At the rVV10 level, a neutral niobium vacancy (V_Nb) (13-fold site) in Nb2Te (P4/nmm) (24-atom cell) shows a D(E) averaged from about 0.4 eV below to about 0.4 eV above EF of 0.685 states/eV per atom. According to WC, the In2Li3 (10-11) surface (R-3m) (11.7 Å film) has a D(E) averaged from about 0.2 eV below to about 0.2 eV above EF of 0.317 states/eV per atom. At the GGA-PBEsol level, a substitutional strontium impurity at the neptunium site (Sr_Np) in Al2Np (Fd-3m) (12.5% Sr) shows an a-axis lattice constant of 7.724 angstrom, an average bond length at the dopant site (16 nearest neighbors) of 3.291 angstrom and a relative change in volume per atom of 2.809 %. According to r2SCAN+rVV10, a substitutional cobalt impurity at the nickel site (Co_Ni) (site 2 of 3) in ZnNi4Y2As3 (C222) (1 in 12) (remark: doubtful) has a net spin magnetic moment per cell of 2.157 μ_B.